Computed values

Q: What does r2SCAN meta-GGA give for NaLa3SiS7 (space group P63, No. 173)?
A: The hole effective mass in the ab plane is 2.5 m_e and the mh* along c is 0.84 m_e.

Task: estimate the r²SCAN+U result for Na4ZnFeO6 (space group C2, No. 5).
Answer: valence-band hole effective mass at an angle of 8° to a 15 m_e and hole effective mass at 8° from the c* axis 45 m_e

Q: What does r²SCAN+U+rVV10 give for MnO2 (manganese(IV) oxide) (space group R-3m, No. 166)?
A: The hole effective mass in the ab plane is 2.3 m_e and the mh* along c is 4.1 m_e.

Task: estimate the r2SCAN meta-GGA result for Ca7TiN6 (space group Ibam, No. 72).
Answer: mh* along c 1.5 m_e, hole effective mass along the b axis 2.2 m_e and hole mass along the a-axis 3.3 m_e

Q: What does r2SCAN meta-GGA give for β-lithium iodate?
A: The hole effective mass in the ab plane is 3.3 m_e and the mh* along c is 13 m_e.

Q: What does r²SCAN+rVV10 give for C9H20Cl2O4Ti (space group P-1, No. 2)?
A: The m*h (11° off [1−1−1]) is 6.9 m_e, the valence-band hole effective mass at an angle of 13° to a is 17 m_e and the m*h (3° off [01−1]) is 38 m_e.

Task: estimate the r2SCAN meta-GGA result for Na5AuO2(CO3) (space group Pmm2, No. 25).
Answer: hole mass along the a-axis 5.1 m_e and hole effective mass along the b axis 32 m_e

Task: estimate the r²SCAN+rVV10 result for CsLi2ScI6 (space group R-3, No. 148).
Answer: hole effective mass in the ab plane 1.2 m_e

Task: estimate the r²SCAN+rVV10 result for Tl2Ag2ZrSe4 (space group C2/m).
Answer: hole effective mass along the b axis 0.46 m_e, hole mass 10° off the bc-plane normal 0.53 m_e and mh at 10° to [001] 1.1 m_e

Task: estimate the r2SCAN meta-GGA result for MgCoIO6 (space group P312, No. 149).
Answer: hole effective mass in the ab plane 5.6 m_e and mh* along c 3.2 m_e

Task: estimate the r2SCAN meta-GGA result for SrPa2N4 (space group Cmcm).
Answer: mh* along c 0.56 m_e, hole mass along the a-axis 3.1 m_e and hole effective mass along the b axis 4.8 m_e

Task: estimate the r²SCAN+rVV10 result for BSeF (space group Pm, No. 6).
Answer: hole effective mass along the b axis 0.15 m_e and hole mass along the a-axis 0.97 m_e

Task: estimate the r²SCAN+rVV10 result for NaCuIn2Te4 (space group I-4).
Answer: hole effective mass in the ab plane 0.85 m_e and mh* along c 0.87 m_e

Task: estimate the r²SCAN+rVV10 result for ordered SrTe0.5S0.5 (space group P4/mmm, No. 123).
Answer: hole effective mass in the ab plane 0.55 m_e and mh* along c 1.1 m_e

Q: What does r2SCAN meta-GGA give for ordered Rb0.25K0.75O2 (space group I4/mmm, No. 139)?
A: The hole effective mass in the ab plane is 2.9 m_e.

Q: What does r²SCAN+rVV10 give for AgHg2BSe4 (space group I-4, No. 82)?
A: The hole effective mass in the ab plane is 0.67 m_e and the mh* along c is 0.54 m_e.